Computed values

Within HSE06, the W-Mg pair (W_Hf–Mg_Hf) in m-hafnium oxide (charge -2, spin 1, about C1 symmetry, nucleus: Hf with 7 O at 2.04 to 2.24 Å, 3.42 Å from the atom with the most spin) is found to have an integrated spin magnetization in the atom's Voronoi volume of 0.003 electrons and an integrated d spin density inside the atomic PAW sphere of 0.002 electrons.
Within PBEsol on HSE06 geometries, the Sc-F pair (Sc_Si–F_C) in 4H-silicon carbide (4H polytype, charge +1, spin 1/2, on the hexagonal site of C and the quasi-cubic site of Si, about Cs symmetry, nucleus: Sc with 4 C at 2.08 to 2.94 Å and 1 F at 2.12 Å, part of the defect, 3.0 Å from the atom with the most spin) is found to have an integrated spin magnetization in the atom's Voronoi volume of 0.101 electrons.
The F-Ca pair (F_N–Ca_Ga) in wurtzite gallium nitride (P6_3mc, No. 186) (charge 0, spin 1/2, about C1 symmetry, nucleus: F with 2 Ga at 1.96 to 1.98 Å and 1 Ca at 2.18 Å, part of the defect, 2.65 Å from the atom with the most spin) was studied in r2SCAN on HSE06 geometries (remark: this charge is never the stable one), where its integrated spin magnetization in the atom's Voronoi volume equals 0.104 electrons.
Within PBEsol on HSE06 geometries, the N-Al pair (N_O–Al_Zr) in HZO (Pc, No. 7) (polar orthorhombic phase, Hf and Zr in alternate (001) planes, charge +3, spin 1/2, on the O site with 1 Hf and 2 Zr at a mean 2.11 Å, about C1 symmetry, nucleus: Hf with 7 O at 2.10 to 2.25 Å, 3.17 Å from the atom with the most spin) is found to have an integrated spin magnetization in the atom's Voronoi volume of 0.006 electrons.
Within HSE06, the La-La pair (La_Hf–La_Hf) in zircon-type hafnium silicate (charge 0, spin 1, about C1 symmetry, nucleus: La with 8 O at 2.27 to 2.52 Å, part of the defect, 6.05 Å from the atom with the most spin) (remark: the defect's images may have set the spin's place) is found to have an integrated spin magnetization in the atom's Voronoi volume of 0.014 electrons, a net s-electron spin within the atom's projector augmented-wave sphere of 0.002 electrons, a PAW-sphere p spin population of the atom of 0.022 electrons and an integrated d spin density inside the atomic PAW sphere of -0.010 electrons.
The Y-Cl pair (Y_Zr–Cl_O) in monoclinic zirconia (P2_1/c, No. 14) (charge +1, spin 1/2, on the O site with 3 Zr at a mean 2.09 Å, about C1 symmetry, nucleus: Y with 6 O at 2.17 to 2.36 Å and 1 Cl at 2.74 Å, part of the defect, 3.76 Å from the atom with the most spin) was studied in r2SCAN on HSE06 geometries (remark: this charge is never the stable one), where its integrated spin magnetization in the atom's Voronoi volume equals -0.001 electrons.
Within PBEsol on HSE06 geometries, the S-Pt pair (S_Si–Pt_Si) in silicon-I (charge +1, spin 1/2, about C1 symmetry, nucleus: Pt with 3 Si at 2.33 to 2.35 Å and 1 S at 2.45 Å, part of the defect and with the most spin) is found to have an integrated spin magnetization in the atom's Voronoi volume of 0.156 electrons.
Within r2SCAN on HSE06 geometries, S on Ge's site next to a vacancy of Ge in diamond-cubic Ge (Fd-3m) (at the measured lattice, charge -1, spin 1/2, about Cs symmetry, nucleus: Ge with 4 Ge at 2.45 to 2.49 Å, 4.33 Å from the atom with the most spin, mean of 2 alike) (remark: probably depends on the cell's size; sensitive to the k-mesh) is found to have an integrated spin magnetization in the atom's Voronoi volume of 0.036 electrons.
The P-Ge pair (P_Si–Ge_Si) in β-silicon nitride (P6_3/m, No. 176) (charge 0, spin 1/2, about C1 symmetry, nucleus: Si with 4 N at 1.74 Å, 4.52 Å from the atom with the most spin) was studied in PBEsol on HSE06 geometries (remark: this charge is never the stable one), where its integrated spin magnetization in the atom's Voronoi volume equals 0.005 electrons.
C on Si's site next to Hf on Si's site in α-quartz SiO2 (P3221) (charge +1, spin 1/2, about C1 symmetry, nucleus: Si with 4 O at 1.59 to 1.68 Å, 1.68 Å from the atom with the most spin) was studied in PBEsol on HSE06 geometries, where its integrated spin magnetization in the atom's Voronoi volume equals -0.009 electrons.
The Zr-Ga pair (Zr_Al–Ga_Al) in corundum (alumina) (charge 0, spin 1/2, about C1 symmetry, nucleus: Zr with 6 O at 2.00 to 2.19 Å, part of the defect and with the most spin) was studied in PBEsol on HSE06 geometries (remark: this charge is never the stable one), where its integrated spin magnetization in the atom's Voronoi volume equals 0.661 electrons.
The Si-Ga pair (Si_As–Ga_As) in zinc-blende gallium arsenide (charge +1, spin 1, about Cs symmetry, nucleus: Ga with 3 Ga at 2.55 to 2.59 Å, part of the defect and with the most spin) was studied in HSE06 (remark: the ground state is unsure), where its integrated spin magnetization in the atom's Voronoi volume equals 0.534 electrons, its net s-electron spin within the atom's projector augmented-wave sphere equals -0.008 electrons, its PAW-sphere p spin population of the atom equals 0.438 electrons and its integrated d spin density inside the atomic PAW sphere equals 0.017 electrons.
The N-Si pair (N_i–Si_Al) in wurtzite aluminum nitride (P6_3mc, No. 186) (charge +1, spin 1/2, about Cs symmetry, nucleus: Al with 4 N at 1.87 to 1.89 Å, 4.21 Å from the atom with the most spin, mean of 2 alike) was studied in HSE06, where its integrated spin magnetization in the atom's Voronoi volume equals 0.002 electrons and its PAW-sphere p spin population of the atom equals 0.001 electrons.
The F-C pair (F_O–C_O) in bixbyite indium oxide (Ia-3, No. 206) (charge 0, spin 1/2, about C1 symmetry, nucleus: F with 2 In at 2.16 to 2.19 Å, part of the defect, 3.0 Å from the atom with the most spin) was studied in PBEsol on HSE06 geometries (remark: this charge is never the stable one), where its integrated spin magnetization in the atom's Voronoi volume equals 0.005 electrons.
Within PBEsol on HSE06 geometries, the vacancy-Ti pair (Vac_O–Ti_Mg) in rock-salt magnesium oxide (charge -1, spin 3/2, about C4v symmetry, nucleus: Ti with 5 O at 2.23 to 2.36 Å, part of the defect and with the most spin) (remark: not a gapped ground state in this method) is found to have an integrated spin magnetization in the atom's Voronoi volume of 2.031 electrons.